{"compound": "pyridine adsorbed on amorphous HfO2 with 6.7 F per nm²", "system": "coverage 0.84 per nm², intact", "method": "r²SCAN+rVV10", "remark": "one small patch, and a learned potential made the glass; the surface is metastable, as it has a lower form", "surface deformation energy [eV]": 0.28, "ΔE_def of the adsorbate [eV]": 0.02, "E_int between the deformed adsorbate and surface [eV]": -1.98, "dispersion component of the adsorption energy from the nonlocal correlation functional [eV]": -0.47}
{"compound": "Si2H6 adsorbed on fluorinated α-Al2O3(0001), with 15.3 bridging F per nm²", "system": "coverage 0.73 per nm², intact", "method": "r²SCAN+rVV10", "surface deformation energy [eV]": 0.00, "ΔE_def of the adsorbate [eV]": 0.03, "E_int between the deformed adsorbate and surface [eV]": -0.24, "dispersion component of the adsorption energy from the nonlocal correlation functional [eV]": -0.19}
{"compound": "SiMe2Cl2 adsorbed on Si0.5Ge0.5(100)-(2×1), with one H on each dimer atom", "system": "coverage 0.82 per nm², intact", "method": "r²SCAN+rVV10", "remark": "one random arrangement of the alloy", "surface deformation energy [eV]": 0.01, "ΔE_def of the adsorbate [eV]": 0.00, "E_int between the deformed adsorbate and surface [eV]": -0.34, "dispersion component of the adsorption energy from the nonlocal correlation functional [eV]": -0.29}
{"compound": "CHF3 adsorbed on monolayer MoS2 (freestanding)", "system": "coverage 0.72 per nm², intact", "method": "r²SCAN+rVV10", "surface deformation energy [eV]": 0.00, "ΔE_def of the adsorbate [eV]": 0.00, "E_int between the deformed adsorbate and surface [eV]": -0.19, "dispersion component of the adsorption energy from the nonlocal correlation functional [eV]": -0.14, "zero-point energy change upon adsorption (ΔZPE) [eV]": 0.01, "maximum harmonic frequency of the adsorbate [cm-1]": 3091}
{"compound": "amorphous SiO2 bearing 4.1 OH per nm², with adsorbed C2H4", "system": "coverage 0.69 per nm², intact", "method": "r²SCAN+rVV10", "remark": "one small patch, and a learned potential made the glass; the surface is metastable, as it has a lower form; at best metastable, as a reacted form is lower in r2SCAN+rVV10", "surface deformation energy [eV]": 0.03, "ΔE_def of the adsorbate [eV]": 0.00, "E_int between the deformed adsorbate and surface [eV]": -0.44, "dispersion component of the adsorption energy from the nonlocal correlation functional [eV]": -0.15, "zero-point energy change upon adsorption (ΔZPE) [eV]": 0.04, "maximum harmonic frequency of the adsorbate [cm-1]": 3225}
{"compound": "EtI adsorbed on bare TiN(100)", "system": "coverage 0.86 per nm², intact", "method": "r²SCAN+rVV10", "surface deformation energy [eV]": 0.04, "ΔE_def of the adsorbate [eV]": 0.01, "E_int between the deformed adsorbate and surface [eV]": -0.76, "dispersion component of the adsorption energy from the nonlocal correlation functional [eV]": -0.37}
{"compound": "Hf(NEtMe)4 adsorbed on bare α-MoO3(010)", "system": "coverage 0.77 per nm², intact", "method": "r²SCAN+rVV10", "remark": "the gap nearly closes, so it's sensitive to the cell and method", "surface deformation energy [eV]": 0.40, "ΔE_def of the adsorbate [eV]": 1.55, "E_int between the deformed adsorbate and surface [eV]": -3.71, "dispersion component of the adsorption energy from the nonlocal correlation functional [eV]": -0.86}
{"compound": "SiCl4 on β-Si3N4(0001) (6.0 Cl/nm², 6.0 NH/nm²)", "system": "coverage 0.67 per nm², intact", "method": "r²SCAN+rVV10", "surface deformation energy [eV]": 0.00, "ΔE_def of the adsorbate [eV]": 0.00, "E_int between the deformed adsorbate and surface [eV]": -0.31, "dispersion component of the adsorption energy from the nonlocal correlation functional [eV]": -0.24, "zero-point energy change upon adsorption (ΔZPE) [eV]": 0.01, "maximum harmonic frequency of the adsorbate [cm-1]": 616}
{"compound": "MeCHO adsorbed on bare W(110)", "system": "coverage 0.88 per nm², intact", "method": "r²SCAN+rVV10", "surface deformation energy [eV]": 0.18, "ΔE_def of the adsorbate [eV]": 3.15, "E_int between the deformed adsorbate and surface [eV]": -5.90, "dispersion component of the adsorption energy from the nonlocal correlation functional [eV]": -0.37}
{"compound": "SiH2Cl2 on θ = 0.25 ML O (hcp hollows, 2×2) on Ru(0001)", "system": "coverage 0.99 per nm², intact", "method": "r²SCAN+rVV10", "remark": "at best metastable, as a reacted form is lower in r2SCAN+rVV10", "surface deformation energy [eV]": 0.03, "ΔE_def of the adsorbate [eV]": 0.06, "E_int between the deformed adsorbate and surface [eV]": -0.92, "dispersion component of the adsorption energy from the nonlocal correlation functional [eV]": -0.38, "zero-point energy change upon adsorption (ΔZPE) [eV]": 0.01, "maximum harmonic frequency of the adsorbate [cm-1]": 2308}
{"compound": "Mo(C6H6)2 adsorbed on 4H-SiC(0001), with one OH on each top Si atom", "system": "coverage 1.02 per nm², intact", "method": "r²SCAN+rVV10", "remark": "the gap nearly closes, so it's sensitive to the cell and method; an idealized termination", "surface deformation energy [eV]": 0.02, "ΔE_def of the adsorbate [eV]": 0.00, "E_int between the deformed adsorbate and surface [eV]": -0.57, "dispersion component of the adsorption energy from the nonlocal correlation functional [eV]": -0.43}
{"compound": "Ti(OMe)4 adsorbed on bare NiAl(110)", "system": "coverage 1.08 per nm², intact", "method": "r²SCAN+rVV10", "surface deformation energy [eV]": 0.40, "ΔE_def of the adsorbate [eV]": 2.93, "E_int between the deformed adsorbate and surface [eV]": -5.88, "dispersion component of the adsorption energy from the nonlocal correlation functional [eV]": -0.76}
{"compound": "NH3/Si(111)-(2×2) adatom/rest-atom reconstruction (bare)", "system": "coverage 0.65 per nm², intact", "method": "r²SCAN+rVV10", "surface deformation energy [eV]": 0.08, "ΔE_def of the adsorbate [eV]": 0.01, "E_int between the deformed adsorbate and surface [eV]": -0.97, "dispersion component of the adsorption energy from the nonlocal correlation functional [eV]": -0.09, "zero-point energy change upon adsorption (ΔZPE) [eV]": 0.11, "maximum harmonic frequency of the adsorbate [cm-1]": 3532}
{"compound": "OsCp2 adsorbed on bare Cu(111)", "system": "coverage 1.14 per nm², intact", "method": "r²SCAN+rVV10", "surface deformation energy [eV]": 0.01, "ΔE_def of the adsorbate [eV]": 0.00, "E_int between the deformed adsorbate and surface [eV]": -0.77, "dispersion component of the adsorption energy from the nonlocal correlation functional [eV]": -0.52}
{"compound": "AlMe2Cl adsorbed on bare monoclinic ZrO2(001)", "system": "coverage 0.93 per nm², intact", "method": "r²SCAN+rVV10", "remark": "the surface is metastable, as it has a lower form; at best metastable, as a reacted form is lower in r2SCAN+rVV10; a bond of the surface opens", "surface deformation energy [eV]": 0.71, "ΔE_def of the adsorbate [eV]": 0.99, "E_int between the deformed adsorbate and surface [eV]": -4.91, "dispersion component of the adsorption energy from the nonlocal correlation functional [eV]": -0.40}
{"compound": "SiH3(NMe2) adsorbed on diamond(100)-(2×1), with one H on each dimer atom", "system": "coverage 0.99 per nm², intact", "method": "r²SCAN+rVV10", "surface deformation energy [eV]": 0.00, "ΔE_def of the adsorbate [eV]": 0.00, "E_int between the deformed adsorbate and surface [eV]": -0.41, "dispersion component of the adsorption energy from the nonlocal correlation functional [eV]": -0.30}
{"compound": "HCl adsorbed on chlorinated rutile TiO2(110) with 2.6 terminal and 2.6 bridging Cl per nm²", "system": "coverage 0.87 per nm², intact", "method": "r²SCAN+rVV10", "surface deformation energy [eV]": 0.31, "ΔE_def of the adsorbate [eV]": 0.14, "E_int between the deformed adsorbate and surface [eV]": -1.13, "dispersion component of the adsorption energy from the nonlocal correlation functional [eV]": -0.22, "zero-point energy change upon adsorption (ΔZPE) [eV]": 0.04, "maximum harmonic frequency of the adsorbate [cm-1]": 1759}
{"compound": "BF3 on O-precovered Ir(111) (quarter monolayer, fcc hollows, 2×2 periodicity)", "system": "coverage 0.98 per nm², intact", "method": "r²SCAN+rVV10", "remark": "a bond of the surface opens", "surface deformation energy [eV]": 0.86, "ΔE_def of the adsorbate [eV]": 2.04, "E_int between the deformed adsorbate and surface [eV]": -3.41, "dispersion component of the adsorption energy from the nonlocal correlation functional [eV]": -0.27, "zero-point energy change upon adsorption (ΔZPE) [eV]": 0.02, "maximum harmonic frequency of the adsorbate [cm-1]": 1289}
{"compound": "benzaldehyde adsorbed on bare β-Mo2N(001)", "system": "coverage 0.69 per nm², intact", "method": "r²SCAN+rVV10", "remark": "the surface is metastable, as it has a lower form", "surface deformation energy [eV]": 1.07, "ΔE_def of the adsorbate [eV]": 2.56, "E_int between the deformed adsorbate and surface [eV]": -7.75, "dispersion component of the adsorption energy from the nonlocal correlation functional [eV]": -0.85}